Within r2SCAN-D4//ωB97X-D3(BJ), gaseous RuF(CO) (name: carbonylfluororuthenium) (remark: not checked against measurements; a ground state's spin is unsure) is found to have a first adiabatic ionization energy of 8.79 eV. Within scalar-relativistic CCSD(T), a single gas-phase pair of neutral C and Lu atoms (lowest-energy state found, zero impact parameter, as a function of c.m. collision energy) (remark: not checked against measurements) is found to have a r$_{min}$ at 1 eV of 1.490 angstrom, a r$_{min}$ at 3 eV of 1.410 angstrom, a r$_{min}$ at 30 eV of 1.050 angstrom, a r$_{min}$ at 100 eV of 0.832 angstrom, a r$_{min}$ at 300 eV of 0.633 angstrom and a r$_{min}$ at 1000 eV of 0.4333 angstrom. H-substituted InGaZnO$_{4}$ (R3m, 6.25% of the O sublattice, 3.1×10²¹ cm⁻³) (crystal with Ga and Zn in separate layers, periodic array of neutral dopants, site beside 1 Ga and 3 Zn, at the undoped r2SCAN lattice, no spin-orbit coupling) was studied in r2SCAN (remark: the same calculation in HSE06 missed its lab check), where its optical m* for n-type carriers equals 0.835 m₀ and its plasma energy E$_{p}$ without background dielectric screening equals 2.25 eV. Within r2SCAN+rVV10, a freestanding (11$\bar{2}$0)-oriented film of wurtzite GaN (P63mc, 3 cation layers thick) (without adsorbed species) (remark: not checked against measurements) is found to have a cation Bader charge averaged over cation layer 1 on both sides (layer 1 = outermost) of 1.50 e and a cation Bader charge averaged over cation layer 2 on both sides (layer 1 = outermost) of 1.62 e. Within harmonic transition-state theory on optB88-vdW//rev-vdW-DF2, the reaction Al(C2H5)(Cp)* → Al(Cp)* + C2H5* on Al/Co-terminated CoAl(110) (remark: the same calculation in rev-vdW-DF2 missed its lab check on barriers) is found to have a log10 k$_{f}$(200 °C) in s⁻¹ of 0.2, a log10 k$_{f}$(300 °C) in s⁻¹ of 2.2, a log10 k$_{f}$(400 °C) in s⁻¹ of 3.6 and a log10(k$_{rev}$/s⁻¹) at 300 °C, per site at unit coverages of 3.7. Within r2SCAN ΔSCF, a Zn atom (neighbours O at 1.90, 1.96, 2.02 and 2.08 Å; nearest metal Ga at 2.93 Å; 3.48 Å from the defect) at interstitial H (charge +1; as a hydroxyl; nearest metals Zn at 2.3 Å, In at 2.6 Å, Ga at 2.7 Å, In at 2.7 Å and In at 2.9 Å) in a-InGaZnO (In:Ga:Zn = 4:1:1) (remark: not checked against measurements; a learned potential made the glass; includes a lasting rearrangement of the glass; without the cell's charged background, about 0.2 eV higher per unit of positive charge) is found to have a Zn 2p chemical shift in binding energy, referenced to the average of all Zn sites in the defect-free film of 0.36 eV. A F substitutional on O paired with the H interstitial in N2 O1 Si2 (Cmc2$_{1}$) (charge -1, spin 1/2, about Cs symmetry, nucleus: O with 2 Si at 1.62 Å, 3.32 Å from the atom with the most spin) was studied in HSE06 (remark: this charge is never the stable one), where its p-projected spin magnetization within the atom's PAW sphere equals 0.007 electrons. Within ωB97M-V/SMD//B3LYP-D4, the aqueous reaction of H$_{2}$O$_{2}$ with Ge(GeH$_{3}$)$_{2}$(OH)-GeH$_{3}$ (a model cluster for germanium) that oxidizes the Ge–Ge bond (one-step oxidation, [etchant] = 1 M, 3 extra explicit H2O) (remark: this method missed its lab check) is found to have a ΔE$_{elec}$ of the reactant complex vs. separated reactants of -36.9 kJ mol⁻¹ and a product complex (PC) electronic energy relative to infinitely separated reactants of -415.8 kJ mol⁻¹. V_O + NH near the interface of a-SiO$_{2}$ on a-InGaZnO$_{4}$ (model no. 2) (d$_{int}$ = 6.6 Å (in a-InGaZnO$_{4}$, from interface #1)) was studied in r2SCAN (remark: one site in one model; a nearby site is lower; a lower state of another sort isn't counted; a lower structure may be missing; the passivant doesn't stay bonded at the defect; not checked against measurements), where its binding energy relative to an isolated NH radical (positive if bound) with the Fermi level at the valence band maximum of amorphous InGaZnO$_{4}$ equals 3.08 eV and its E$_{bind}$ relative to a free NH radical (E$_{F}$ = E$_{V}$ + E$_{g}$/2 in amorphous InGaZnO$_{4}$, positive if exothermic) equals 4.49 eV. Within ωB97X-D3(BJ), gaseous WOCl4(PMe3)⁻ (doublet, anion of: tetrachlorooxo(trimethylphosphine)tungsten) is found to have a Hirshfeld charge on W of 0.41 e, a Hirshfeld charge on O of -0.32 e, a least positive Hirshfeld charge at a single Cl center of -0.34 e, a maximum Cl partial atomic charge (Hirshfeld) of -0.29 e, a Hirshfeld charge on the trimethylphosphine ligand of 0.15 e and a Hirshfeld spin on W of 0.78. Within r2SCAN+rVV10, a freestanding Hf$_{0.5}$Zr$_{0.5}$O$_{2}$ membrane with (101) faces and 8 cation layers, derived from the polar oIII polymorph (Pca2_1) (polar axis c, Hf and Zr in alternate planes, at -3% biaxial strain, with 1 × (OH⁻ added on the positive face and H⁺ added on the negative face) per 35 Å² cell) (remark: not checked against measurements) is found to have a γ$_{surf}$ (mean of both faces, relative to the equally strained crystal and free H2O at 0 K) of 1.34 J/m², an energy relative to the bulk monoclinic (P21/c) phase without strain and free H2O at 0 K of 480.1 meV per cation and a bulk energy difference ΔE (equally strained parent crystal minus unstrained monoclinic P21/c) of 117.9 meV per cation. Within HSE06, Hf on Mo's site in 2H-MoS2 (P63/mmc) is found to have a nearest-neighbour Hf–S distance, charge state 0 of 2.47 angstrom, a distance of the Hf atom from the lattice site, charge 0 of 0.01 angstrom, a nearest-neighbour Hf–S distance, charge state -1 of 2.47 angstrom, a distance of the Hf atom from the lattice site, charge -1 of 0.01 angstrom, a nearest-neighbour Hf–S distance, charge state -2 of 2.48 angstrom and a distance of the Hf atom from the lattice site, charge -2 of 0.00 angstrom. Within r2SCAN, an In atom (bonded to 5 O; to 6 O without the defect; 2.92 Å from the defect) at interstitial H (charge -1; as H on metal; nearest metals Zn at 1.6 Å, Zn at 1.7 Å, In at 2.9 Å, In at 3.1 Å and Zn at 3.3 Å) in a-InGaZnO (In:Ga:Zn = 2:1:3) (remark: such values missed their lab check, which had only other elements; a learned potential made the glass; usually not the lowest form at this charge; the sign means little, as η is near 1) is found to have a ¹¹⁵In quadrupolar coupling constant C_Q of -152 MHz and an EFG tensor asymmetry of 0.98. Within r2SCAN, a Ga atom (bonded to 4 O; 3.39 Å from the defect) at interstitial H (charge +1; as a hydroxyl; nearest metals Ga at 2.3 Å, Ga at 2.4 Å, Ga at 2.5 Å, Ga at 2.8 Å and Ga at 3.4 Å) in amorphous indium gallium oxide with an atomic In:Ga ratio of 1:5 (remark: such values missed their lab check; a learned potential made the glass; includes a lasting rearrangement of the glass) is found to have a quadrupole interaction constant C_Q of the ⁷¹Ga nucleus of 16.9 MHz and an EFG tensor asymmetry of 0.88. Within RPBE//rev-vdW-DF2, the reaction CH3CH(CH3)NCCH3* → CH3CH(CH3)NCCH2* + H* on Al/Ni-terminated NiAl(110) is found to have an E$_{a}$ from the adsorbed reactant of 1.49 eV. Within RPBE on rescaled r2SCAN geometries, a free-standing (111) slab, 0.73 nm thick, of Mo (Im$\bar{3}$m) (8 monolayers, 300 K, transport along [1$\bar{2}$1]) (remark: not checked against measurements) is found to have a ballistic-limit G/W of 7.20 G₀/nm, a ballistic conductance per unit cross-sectional area of 0.761 ×10¹⁵ S/m², a per-area ballistic conductance ratio (G/A)/(G/A)_bulk of 0.629 and a conductivity relative to bulk at the same constant relaxation time of 0.249. Within r2SCAN on rescaled RPBE geometries, the C interstitial in Fe (Im$\bar{3}$m) (ferromagnetic host, most favorable position, carbon adjacent to 6 iron atoms, supplied by CH$_{4}$ giving off H$_{2}$) (remark: the same calculation in RPBE missed its lab check on heats of solution; this functional tends to overestimate metals' moments) is found to have a solution energy without ZPE correction of 1.84 eV and an energy of solution E$_{sol}$ corrected for zero-point vibrations using RPBE frequencies of 1.28 eV. Within CCSD(T)//ωB97X-D3(BJ), the dissociation of gaseous Nb(SH)$_{4}$ into Nb(SH)$_{3}$ and SH (remark: not checked against measurements) is found to have a ΔE$_{diss}$(0 K) of 3.49 eV. Hf in place of one Pd atom in the top plane of the Pd(100) surface was studied in r2SCAN+rVV10 on rescaled rev-vdW-DF2 geometries (remark: the same calculation in rev-vdW-DF2 missed its lab check on pure metals), where its reaction energy ΔE for host + Hf(s) → Hf-substituted host + Pd(s) equals -3.46 eV and its segregation energy relative to the equivalent site 3.9 Å below the surface (negative if this site is favored) equals 0.85 eV. self-trapped holes (a peroxide at charge +2) in amorphous InGaZnO4 of low density (5.24 g/cm³) (charge +2, as a peroxide ion, with O bonded to Ga at 1.92 Å, In at 2.14 Å, and O bonded to In at 2.11 Å) was studied in r2SCAN (remark: a learned potential made the glass; the holes would rather be in the valence band), where its oxygen–oxygen bond length equals 1.492 angstrom, its wavenumber of the highest harmonic normal mode of the defect in a frozen host equals 861 cm^-1 and its average Bader effective charge of the O in question equals -0.68 e. Within HSE06 ΔSCF on r2SCAN+rVV10 geometries, a P atom (bonded to 3 H, and to Al of the surface) of intact adsorbed PH3 on bare α-Al2O3(0001) (coverage 0.73 per nm²) (remark: its lab check passed, but had no case like this) is found to have an E$_{B}$(P 2p3/2) (adsorbate-free surface E$_{vac}$ = 0, calibrated to one experimental line) of 137.82 eV. An Ag substitutional on Si in low quartz (SiO$_{2}$) (charge -2, spin 1/2, about C2 symmetry, nucleus: Si with 4 O at 1.56 to 1.65 Å, 3.16 Å from the atom with the most spin, mean of 2 alike) was studied in r2SCAN on HSE06 geometries, where its atomic spin population (Voronoi partitioning) equals 0.004 electrons. Within r2SCAN+rVV10//rev-vdW-DF2, AlH2Cp adsorbed on Al-terminated θ-CuAl2(001) (remark: the same calculation in rev-vdW-DF2 missed its lab check) is found to have a formation energy (against AlH2Cp(g)) of -2.02 eV and a formation energy, ΔE$_{form}$, using solid Al, CH$_{4}$ gas and H$_{2}$ gas as references of 5.40 eV. Bi–I bond scission on electron attachment to gas-phase BiI giving Bi⁻ and neutral I was studied in r2SCAN-D4//ωB97X-D3(BJ) (remark: not checked against measurements), where its thermochemical threshold at 0 K equals 1.08 eV.